Computed values

Cu3Pd2Co2 [Imm2, #44], uniaxial [100] strain of -1%
functional: r2SCAN meta-GGA
net moment: 0.64 μB per atom

Ga6Ca2SiGe [Amm2, #38]
functional: r2SCAN meta-GGA
lattice constant a: 6.339 Å
lattice constant b: 6.318 Å
lattice constant c: 10.04 Å
density: 4.947 g/cm³
mean distance to the nearest neighbour: 2.663 Å

SnCd2GeS6 [R3, #146]
functional: r²SCAN+D3(BJ)
energy of formation: -0.55 eV per atom

TaV5 [P-62m, #189]
functional: HSE06 hybrid DFT
remark: doubtful: it includes the strain energy of another functional's geometry
energy of formation: 0.31 eV per atom